| Formula | Symmetry | Method | Unscreened Drude plasma frequency ħω_p [eV] | Minimum unscreened plasma energy over polarizations [eV] | Lowest bulk plasmon energy [eV] | Quasi-static Q_LSPR (−ε_1/ε_2) at 633 nm | Solar absorptance at zero transmittance [%] | Luminous transmittance of a 10 nm thick film [%] |
|---|---|---|---|---|---|---|---|---|
| Y-Cu compound YCu2 | Imma | DFT-r2SCAN | 4.32 | 3.78 | 12.81 | 1.2 | 32 | 40 |